{"formula": "ordered Ga₀.₅Al₀.₅As", "sg": "P3m1, #156", "case": "(0001) in-plane biaxial strain of +1.5%", "xc": "DFT-HSE06", "calculated band gap [eV]": 1.38}
{"formula": "Na₂ScGaS₄", "sg": "I4̄, #82", "xc": "DFT-r2SCAN", "static εr": 7.6}
{"formula": "BePbGe₂P₄", "sg": "I4̄, #82", "xc": "MACE-MPA-0 (machine-learned potential)", "enthalpy of formation [eV atom⁻¹]": 0.01}
{"formula": "TiPdTe4", "sg": "P-3m1", "case": "on the lattice of PtPdTe4", "xc": "WC", "remark": "doubtful: the average over energy may be far from the value at the Fermi level itself, and can even change the other way", "N(E) within ~0.2 eV of EF [states/eV per atom]": 0.616}
{"formula": "Li2Mg2SbAs", "sg": "P4mm", "xc": "DFT-PBEsol", "direction-averaged hole mass mh (harmonic mean) [mₑ]": 0.372}
{"formula": "GaAsSiO", "sg": "P4/nmm, #129", "case": "fixed CrAsSiO cell", "xc": "DFT-HSE06", "remark": "doubtful", "N(E) within ~0.2 eV of EF [states/eV per atom]": 0.274}
{"formula": "AgZn2AlTe4", "sg": "I-42m", "xc": "DFT-HSE06", "volume per atom [Å³/atom]": 29.9}
{"formula": "VCr₂", "sg": "Fd3̄m, #227", "xc": "DFT-r2SCAN", "remark": "without LO-TO splitting", "ω_max(Γ) [cm⁻¹]": 465}
{"formula": "TlInCl₂F₄", "sg": "C2/m, #12", "xc": "DFT-r2SCAN", "enthalpy of formation [eV atom⁻¹]": -1.93}
{"formula": "ordered AlAs₀.₂₅Sb₀.₇₅", "sg": "R3m, #160", "xc": "MACE-MPA-0 (machine-learned potential)", "frequency of the lowest Γ-point optical mode (negative values denote imaginary frequencies) [cm⁻¹]": 43.79}
{"formula": "BaSiS₃", "sg": "C2/m, #12", "xc": "DFT-HSE06", "calculated band gap [eV]": 3.92}
{"formula": "Hf3TeSe8", "sg": "R-3m", "xc": "r2SCAN-L", "calculated band gap [eV]": 1.19}